compound, space group, system, theory, remark, result
SrNi4O8, R-3m, -, r2SCAN+U, -, bulk modulus K 102 GPa
C16H19, P-1, -, DFT-HSE06, -, calculated E_g (direct) 3.27 eV
Cs8PtSn7I8O48, P312, -, r2SCANh, -, magnetization M 0.0 Bohr magnetons per atom
Mn3(PO4)2, P21/c, -, r2SCAN+U, -, calculated E_g (direct) 3.83 eV
BiHf8Zr7O32, Cmm2, -, DFT-r2SCAN, -, density ρ 8.47 g/cm3; E_compound − E_competing phases 52 meV/atom; energy of cohesion 7.39 eV per atom
Ag13Te, P-1, -, r2SCAN+rVV10, -, density ρ 9.81 g/cm3; E_compound − E_competing phases 19 meV/atom; energy of cohesion 3.12 eV per atom; total density of states (TDOS) at E_F 0.22 per eV per atom
CsNbTeO6, Imma, (100) surface, DFT-r2SCAN, may be polar, surface formation energy 1.1 J m⁻²
Zn2Ti3Ta2O13, P-1, -, DFT-r2SCAN, -, calculated band gap 2.4 eV
HgAl2S4, Pc, -, an optimally tuned hybrid (PBE-based), -, tuned short-range Hartree–Fock exchange fraction 32.5 %; second central moment of the Wannier function used in the tuning procedure 1.96 Å²
ScGa2, Imma, -, DFT-r2SCAN, -, calculated band gap 0.0 eV
Cd3AsTe2, Cmc21, -, r2SCAN+rVV10, -, shear modulus μ 6 GPa; Young's modulus 16 GPa
KNbTe2, P63/mmc, -, r2SCAN+rVV10, -, cell volume per atom 28 Å^3/atom
Re3C2, R-3m, -, DFT-r2SCAN, -, density ρ 17.74 g/cm3; E_compound − E_competing phases 127 meV/atom; energy of cohesion 7.52 eV per atom; total density of states (TDOS) at E_F 0.28 per eV per atom
Th2ZrN3, P-3m1, -, DFT-r2SCAN, -, E_f -1.7 eV per atom
Sr3Pd3AlH12, R-3m, -, DFT-r2SCAN, -, cell volume per atom 11 Å^3/atom
LiTlBa2Mg4Cr2O8(PO4)4, R3, (0001)-oriented surface, band alignment in G0W0 (on r2SCAN's bands), -, E_vac − E_VBM at the G0W0 level 10.64 eV; depth of the G0W0 conduction band minimum below the vacuum level at the most stable surface 5.47 eV
Sr3Lu2Si3O12, Ia-3d, -, r2SCAN+rVV10, -, cell volume per atom 13 Å^3/atom
Pt3ZnGa2, P4/mmm, -, DFT-r2SCAN, -, cell volume per atom 15 Å^3/atom
Ca2MnMoO6, P21/c, -, r2SCAN+U, -, shear modulus μ 69 GPa; Young's modulus 179 GPa
manganese tetraboride (MnB4), Pnnm, -, DFT-r2SCAN, -, E_f -0.2 eV per atom
magnesium carbodiimide (MgCN2), R-3m, -, DFT-HSE06, -, calculated band gap 5.1 eV
CsRh8Sb5, P4/mmm, -, DFT-r2SCAN, -, cell volume per atom 22 Å^3/atom
Li2MgCl4, Cmmm, -, r2SCAN+rVV10, -, cell volume per atom 19 Å^3/atom
ScGaTeO6, P42nm, -, r2SCAN+rVV10, -, conduction-band density of states effective mass 0.42 mₑ; hole density-of-states effective mass 1.77 mₑ; minimum CB to CB+1 separation ΔE_min around the CBM 0.72 eV; effective electron mass m_n* in the direction of lowest mass 0.42 mₑ; electron effective mass in the heaviest direction 0.43 mₑ; abs(E_c↑ − E_c↓) 0.00 eV